At the r2SCAN on r2SCAN+rVV10 geometries level, intact adsorbed TiCl4 on adsorbate-free Ru (0001) facet (coverage = 0.99/nm2) shows a Φ (with adsorbate) of 4.80 eV.

According to r2SCAN on r2SCAN+rVV10 geometries, intact adsorbed RuCpEt(CO)2 on O-covered Mo(110) (0.50 ML, threefold sites, 2×1) (coverage = 0.89/nm2) has a Φ (with adsorbate) of 4.13 eV.

According to r2SCAN on r2SCAN+rVV10 geometries, intact adsorbed H2 on clean RuAl(110) slab (coverage = 1.00/nm2) (remark: partly dissociated, with a bond stretched by over 18%) has a Φ (with adsorbate) of 4.63 eV.